{"formula": "Pd diffusion in bulk fcc Rh", "xc": "r2SCAN", "remark": "this method missed its lab check", "energy of the substitutional Pd above the most stable state of Pd there [eV]": 0.00, "energy of the pair of substitutional Pd and a vacancy on Rh sites above the most stable state of Pd there [eV]": 1.71}